Simulation summary

Crystal  Symmetry  Case  Functional  Electron affinity (EA) [eV]
PtS2 (platinum(IV) sulfide)  P-3m1, #164  free-standing 2D crystal, 3L  DFT (PBE)  4.64
In2Al2PAs3  Cm  (010) surface, 4.1 Å film  DFT-LDA  3.81
Pb3SSeTe  I4mm  (100) surface, 4.4 Å film  HSE06 hybrid DFT  3.26
tetradymite-type Sb2SeTe2  R-3m, #166  free-standing 2D crystal, 1-layer  rSCAN  4.19
BiZnCaF  P4/nmm, #129  (100) face, film thickness 4.2 Å  r2SCAN meta-GGA  2.71
rutile GeO2  P42/mnm  (001) surface, 4.3 Å film  DFT (PBE)  6.24
ordered Ga0.5Al0.5As  Pmn21, #31  (100) face, film thickness 6.0 Å  SCAN  4.88
HfGeTe4  Cmc21  (110) surface, 7.7 Å film  DFT (PBE)  4.29